Simulation summary

crystal, symmetry, case, theory, computed minimum direct band gap [eV], experimental value
Mg2ZrGeO6, R3, -, hybrid DFT (HSE06), 5.538, -
Pb2TeS, R-3m, -, WC, 0.413, -
calcium fluoride, Fm-3m, -, DFT (r2SCAN), 8.280, "smallest direct gap 11.7 eV (fluorite, single crystal, Γ15-Γ1 interband transition, above exciton peak, reflection spectra)"
GeBi4Te7, P-3m1, -, rev-vdW-DF2, 0.394, band gap 0.22 eV (0 K)
LiCaP, P-62m, "+2% biaxial strain in the (0001) plane, other dimensions held", HSE06@PBE, 2.371, -
W2MoO9, Cmmm, -, DFT (PBE), 0.988, -
AlPS2Te2, C2, -1.5% biaxial strain in the (001) plane, PBE+D3, 0.646, -
Ga2AlAs3, P3m1, -, PBE0@PBE, 1.876, -
SrZrN2, R-3m, -0.8% biaxial strain in the (0001) plane, BLYP, 0.877, -
Cd3Zn3S4Se2, P3m1, -, PBE+D3, 0.672, -
Mg4ZrSiO8, C2/m, -, HSE06@PBE, 5.033, -
Sc3AlN4, Pm, +3% uniaxial strain along [100], DFT (PBE), 1.962, -